Simulation summary

crystal; space group; case; method; remark; formation energy with the Fermi level at midgap [eV]
rhombohedral Al1 B3 Ba3 O9; R3̄; N-on-O substitution, Wyckoff position 18f (0.03, 0.89, 0.13), at the chemical potential limit most favorable to the defect; r2SCAN with HSE06 band edges; -; 1.92
FeSi-type RuSi; -; Sb-on-Si substitution, growth conditions most conducive to defect formation; r2SCAN with HSE06 band edges; further charges may be stable; 1.50
cubic ordered InAs₀.₇₅P₀.₂₅; P4̄3m; As on the In site, growth conditions most conducive to defect formation; r2SCAN+rVV10 with HSE06 band edges; -; 1.27
tetragonal Cd4 S2 Se1 Te1; I4̄2m; Li-on-Cd substitution, growth conditions most conducive to defect formation; r2SCAN+rVV10 with HSE06 band edges; -; 0.57
cubic ordered Mg₀.₂₅Zn₀.₇₅S; P4̄3m; Mg vacancy defect, growth conditions most conducive to defect formation; r2SCAN with HSE06 band edges; further charges may be stable; 1.45
trigonal In2 Mg2 Se5; P3̄m1; Pr-on-In substitution, growth conditions most conducive to defect formation; r2SCAN+rVV10 with HSE06 band edges; -; 1.74
2H-MoS2; P63/mmc; Mg on Mo's site, in the growth that favours it most; r2SCAN+rVV10 with HSE06 band edges; further charges may be stable; 3.52
Y(CN2)F; P21/m; O on F's site, in equilibrium with the phases into which the crystal would decompose; r2SCAN with HSE06 band edges; further charges may be stable; 1.53
monoclinic O6 S2 Sn1; P2₁/c; Ga-on-Sn substitution, growth conditions most conducive to defect formation; r2SCAN with HSE06 band edges; further charges may be stable; 0.86
petedunnite (CaZnSi2O6); C2/c; Al on Zn's site, in the growth that favours it most; r2SCAN with HSE06 band edges; -; -0.34
trigonal Ag2 In1 O4 Sc1; P3̄m1; Ho-on-Ag substitution, in equilibrium with the competing phases the host would decompose into; r2SCAN with HSE06 band edges; further charges may be stable; 4.03
tetragonal Cs1 Dy1 S4; P4/nbm; Se-on-S substitution, growth conditions most conducive to defect formation; r2SCAN+rVV10 with HSE06 band edges; further charges may be stable; 0.18
hexagonal MoTe₂; -; F-on-Te substitution, growth conditions most conducive to defect formation; r2SCAN+rVV10 with HSE06 band edges; -; 1.74
tetragonal Cu1 In2 P1 S2; I4̄m2; P vacancy defect, growth conditions most conducive to defect formation; r2SCAN with HSE06 band edges; -; 1.46
orthorhombic P2 Sr2 Zn1; Ibam; Al-on-Zn substitution, growth conditions most conducive to defect formation; r2SCAN+rVV10 with HSE06 band edges; -; 0.10
niocalite (Ca₇NbSi₄O₁₇F); -; F vacancy defect, growth conditions most conducive to defect formation; r2SCAN with HSE06 band edges; -; 0.04
monoclinic As1 Ru1 Se1; P2₁; Ru vacancy defect, 2a position (0.22, 0.5, 0.96), optimal growth conditions for forming this defect; r2SCAN with HSE06 band edges; further charges may be stable; 1.88
cubic ordered ZnSe₀.₈₇₅S₀.₁₂₅; F4̄3m; S on the Se site, 4a position (0, 0, 0), optimal growth conditions for forming this defect; r2SCAN with HSE06 band edges; -; 0.07
SrSi7N10; Pc; C on N's site, site 2a at 0.63 0.13 0.3, in the growth that favours it most; r2SCAN with HSE06 band edges; -; 1.40
scheelite ScVO₄; -; native Sc interstitial, growth conditions most conducive to defect formation; r2SCAN with HSE06 band edges; -; 2.64
orthorhombic As4 Sn1 Sr3; Pnma; S-on-As substitution, 4c position, (x, y, z) = (0.18, 0.25, 0.79), growth chemical potentials minimizing the defect's E_form; r2SCAN+rVV10 with HSE06 band edges; further charges may be stable; 0.87
HgCd3Se4; Pmn21; In on Cd's site, site 4b at 0.25 0.67 0.0, in the growth that favours it most; r2SCAN+rVV10 with HSE06 band edges; -; -0.40
triclinic Cd(CH₄N₂S)₂(SCN)₂·2H₂O; P1̄; In-on-Cd substitution, in equilibrium with the competing phases the host would decompose into; r2SCAN+rVV10 with HSE06 band edges; -; 1.20
tetragonal Al2 Se2 Te1; I4₁md; Cr-on-Al substitution, growth conditions most conducive to defect formation; r2SCAN+rVV10 with HSE06 band edges; -; 1.13